Calculated properties

pristine Mo(110), reaction Ru(EtCp)2 → Ru(EtCp)* + EtCp* (Ru(EtCp)2 = bis(ethylcyclopentadienyl)ruthenium), simulation cell cross-section 1.12 nm² / rev-vdW-DF2//r2SCAN+rVV10 (remark: not checked against measurements) / energy change from isolated reactants to adsorbed products, surface annealed: -3.89 eV
a single Cu adatom on Ta(110) with Ga in a quarter of its top layer / r2SCAN+rVV10 (remark: the added element's arrangement is assumed) / adatom–surface-atom exchange energy: 0.085 eV